- zinc-blende boron nitride, N-site O, charge 0, spin 1/2, about Td symmetry, nucleus: B with 4 N at 1.56 to 1.57 Å, 2.56 Å from the atom with the most spin, mean of 12 alike: DFT-HSE06 (remark: this charge is never the stable one; may not be the lowest state of this charge; not fully relaxed; the cell is far too small for this state) C_Q(¹¹B) 0.17 MHz, integrated spin magnetization in the atom's Voronoi volume 0.010 electrons, p contribution to the site's PAW-sphere spin magnetisation 0.003 electrons
- 4H-silicon carbide in P6_3mc, defect pair of C-site B and C-site N, 4H polytype, charge +1, spin 1/2, on the hexagonal site of C and the quasi-cubic site of C, about C1 symmetry, nucleus: B with 4 Si at 1.92 to 2.00 Å, part of the defect and with the most spin: DFT-HSE06 C_Q(¹¹B) 1.98 MHz, quadrupole asymmetry parameter 0.22, integrated spin magnetization in the atom's Voronoi volume 0.324 electrons, s contribution to the site's PAW-sphere spin magnetisation 0.009 electrons, p contribution to the site's PAW-sphere spin magnetisation 0.187 electrons